{"formula": "gas-phase dissociative ionization e⁻ + SiH(NEt2) → SiH⁺ + NEt2 + 2 e⁻", "xc": "ωB97M-V//ωB97X-D3(BJ)", "remark": "not checked against measurements", "minimum energy thermochemically required for the reaction at 0 K [eV]": 11.78}
{"formula": "6-cation-layer free-standing (10-10) slab of hexagonal wurtzite AlN (P63mc)", "case": "at -2% biaxial strain, bare", "xc": "r2SCAN+rVV10", "remark": "not checked against measurements", "mean bond distance from surface N to its 3 nearest-neighbor cations [Å]": 1.80, "Bader partial charge averaged over surface nitrogen atoms bridging 3 cations [e]": -2.33, "mean bond distance from surface N to its 4 nearest-neighbor cations [Å]": 1.86, "Bader partial charge averaged over surface nitrogen atoms bridging 4 cations [e]": -2.43}